First-principles data

When a neutral Fe vacancy in MgFeSiO4 (space group Pnma) is calculated with r2SCAN+U, the vacancy-induced change in total magnetic moment is 6 Bohr magnetons.

When a neutral C vacancy in Ca3CoC4 (space group C2/m) is calculated with r2SCAN, the vacancy-induced change in total magnetic moment is 0.68 Bohr magnetons.

We ran r2SCAN on a neutral Si vacancy in monticellite (CaMgSiO4) (space group Pnma) and found that its vacancy-induced change in total magnetic moment is 0.00 Bohr magnetons.

When v_C× in monoclinic C4 Nb1 Zr3 (space group C2/m) is calculated with r2SCAN, the vacancy-induced change in total magnetic moment is 0.00 Bohr magnetons.

We ran r2SCAN+rVV10 on v_Bi× in monoclinic Ba1 Bi2 F8 (space group C2/m) and found that its vacancy-induced change in total magnetic moment is 0.00 Bohr magnetons.

We ran r2SCAN on v_Pd× in orthorhombic Ge4 La3 Pd4 (space group Immm) and found that its vacancy-induced change in total magnetic moment is 0.00 Bohr magnetons.

When a neutral Ni vacancy in Sr2NiWO6 (space group I4/m) is calculated with r2SCAN+U, the vacancy-induced change in total magnetic moment is 0.00 Bohr magnetons.

When v_Mg× in cubic ordered Mg₀.₇₅Hg₀.₂₅Te (space group P-43m) is calculated with r2SCAN+rVV10, the vacancy-induced change in total magnetic moment is 0.00 Bohr magnetons.

When v_Fe× in cubic Fe1 Ir7 (space group Fm-3m) is calculated with r2SCAN, the vacancy-induced change in total magnetic moment is 4.53 Bohr magnetons.

When v_Pt× in monoclinic Mn1 Pt1 Sb6 (space group C2/m) is calculated with r2SCAN, the vacancy-induced change in total magnetic moment is 0.13 Bohr magnetons.

We ran r2SCAN on v_S× in orthorhombic Ge1 Rb1 S2 (space group Pnma) and found that its vacancy-induced change in total magnetic moment is 0.00 Bohr magnetons.

When v_Ga× in orthorhombic Au1 Ga1 (space group Pnma) is calculated with r2SCAN, the vacancy-induced change in total magnetic moment is 0.00 Bohr magnetons.

When v_In× in orthorhombic Ba1 In5 Pt2 (space group Immm) is calculated with r2SCAN, the vacancy-induced change in total magnetic moment is 0.00 Bohr magnetons.

We ran r2SCAN on v_O× in monoclinic Ag1 Nb1 O3 (space group C2/m) and found that its vacancy-induced change in total magnetic moment is 0.00 Bohr magnetons.

We ran r2SCAN on v_In× in hexagonal In1 N1 Y2 (space group P6₃/mmc) and found that its vacancy-induced change in total magnetic moment is 0.00 Bohr magnetons.

When a neutral O vacancy in Na2SiO3 (space group Cmc21) is calculated with HSEsol, the vacancy-induced change in total magnetic moment is 0.00 Bohr magnetons.